| Compound | Space group | System | Functional | Remark | ΔHf [eV atom⁻¹] | experiment |
|---|---|---|---|---|---|---|
| Cu2Sn2As2PSb | P1 | - | DFT (r2SCAN) | - | -0.02 | - |
| trigonal Hf6CN2 | P-31m, no. 162 | - | vdW-DF3-opt2 | doubtful: it includes the strain energy of another functional's geometry | -1.16 | - |
| monoclinic AlGaSe3 | C2/m, no. 12 | 2D sheet, 1 layer | r²SCAN+D4 | doubtful: it includes the strain energy of another functional's geometry | -0.71 | - |
| PbSn4Se5 | C2/m | - | MACE-MPA-0 (machine-learned potential) | - | -0.46 | - |
| SnTiNb2S8 | C2 | - | PET-OMAD-S (machine-learned potential) | doubtful: it includes the strain energy of another functional's geometry | -0.93 | - |
| orthorhombic GaPdCaSr | Amm2, no. 38 | - | TM | doubtful: it includes the strain energy of another functional's geometry | -0.47 | - |
| tetragonal Sc3GeN | P4/mbm, no. 127 | - | PET-MAD-S 1.6 (machine-learned potential) | - | -1.33 | - |
| monoclinic Co5Ir | Cm, no. 8 | - | SevenNet-0 (machine-learned potential) | - | 0.02 | - |
| tetragonal CuMgBa | P4/nmm, no. 129 | - | PET-OMat-S (machine-learned potential) | - | -0.04 | - |
| WP4 | C2/c | - | PET-MAD-S 1.6 (machine-learned potential) | - | -0.31 | - |
| monoclinic AuPtHf2 | P2_1/m, no. 11 | - | DFT-PBEsol | - | -0.81 | - |
| orthorhombic TiSi | Cmmm, no. 65 | - | DFT (r2SCAN) | doubtful: a label or description may not fit the structure that was computed | -0.53 | TiSi (orthorhombic, Pnma): formation enthalpy -39.2 kcal/mol |
| Ga4BAs4Sb | R3m | - | r²SCAN+SOC | doubtful: it includes the strain energy of another functional's geometry | -0.17 | - |
| tetragonal Rh2TaMg | P4/mmm, no. 123 | - | MACE-MPA-0 (machine-learned potential) | - | -0.59 | - |
| tetragonal GaAu2BaSi | P4/nmm, no. 129 | - | MACE-MPA-0 (machine-learned potential) | - | -0.52 | - |
| orthorhombic AuPt3La | Imm2, no. 44 | - | hybrid DFT (HSE06) | - | -0.60 | - |